r2SCAN predicts that Ce$_{5}$CuSn$_{3}$ in P6$_{3}$/mcm, hexagonal has a n(Ce 5d) per atom summed over filled states of 2.1, an occupied Ce 5d band center relative to the Fermi level of -1.63 eV, a n(Ce 4f) per atom summed over filled states of 1.1, an occupied Ce 4f band center relative to the Fermi level of -0.42 eV, a n(Cu 3d) per atom summed over filled states of 9.7 and an occupied Cu 3d band center relative to the Fermi level of -2.91 eV. r2SCAN predicts that BaZnGe in P-6m2 has a n(Ba 5p) per atom summed over filled states of 6.0, an occupied Ba 5p band center relative to the Fermi level of -13.96 eV, a n(Zn 3d) per atom summed over filled states of 10, an occupied Zn 3d band center relative to the Fermi level of -7.51 eV, a n(Ge 4s) per atom summed over filled states of 1.7 and an occupied Ge 4s band center relative to the Fermi level of -8.22 eV. r2SCAN predicts that BaNi4Ga2 in P42/mnm has a n(Ga 4p) per atom summed over filled states of 2.6 and an occupied Ga 4p band center relative to the Fermi level of -2.87 eV. r2SCAN+rVV10 predicts that LaAt$_{4}$ in P$\bar{1}$, triclinic has a n(La 5d) per atom summed over filled states of 1.8, a centroid of the occupied La 5d PDOS (E$_{VBM}$ = 0) of -2.05 eV, a n(La 4f) per atom summed over filled states of 0.2, a centroid of the occupied La 4f PDOS (E$_{VBM}$ = 0) of -0.91 eV, a n(At 6p) per atom summed over filled states of 5.2 and a centroid of the occupied At 6p PDOS (E$_{VBM}$ = 0) of -1.61 eV. r2SCAN gives Sc$_{2}$Rh$_{5}$AgB$_{2}$ in P4/mbm, tetragonal a n(B 2p) per atom summed over filled states of 2.4 and an occupied B 2p band center relative to the Fermi level of -4.36 eV. r2SCAN predicts that Ba$_{2}$NiPdZn$_{6}$ in Fm$\bar{3}$m, cubic has a n(Zn 3d) per atom summed over filled states of 10 and an occupied Zn 3d band center relative to the Fermi level of -7.31 eV. r2SCAN gives YSnO2N in P63cm a n(O 2p) per atom summed over filled states of 5.0, a centroid of the occupied O 2p PDOS (E$_{VBM}$ = 0) of -2.04 eV, a n(N 2p) per atom summed over filled states of 4.3 and a centroid of the occupied N 2p PDOS (E$_{VBM}$ = 0) of -1.90 eV. r2SCAN gives Sc$_{3}$ZnN in Pm$\bar{3}$m, cubic a n(Sc 3d) per atom summed over filled states of 1.8, an occupied Sc 3d band center relative to the Fermi level of -1.58 eV, a n(Zn 3d) per atom summed over filled states of 9.9, an occupied Zn 3d band center relative to the Fermi level of -6.36 eV, a n(N 2p) per atom summed over filled states of 4.3 and an occupied N 2p band center relative to the Fermi level of -4.15 eV.